| Crystal | Functional | Remark | Si–I distance in the transition state, breaking bond [Å] | Magnitude of the imaginary vibrational wavenumber at the saddle point, slab kept rigid [cm^-1] | Total net Bader charge of the adsorbed species in the TS geometry [e] | ZPE correction to the forward barrier [eV] |
|---|---|---|---|---|---|---|
| the reaction SiClI2* → SiClI* + I* on Mo/Si-terminated tetragonal MoSi2(110) | rev-vdW-DF2 | further bonds break past the saddle | 3.75 | 29 | -0.55 | 0.00 |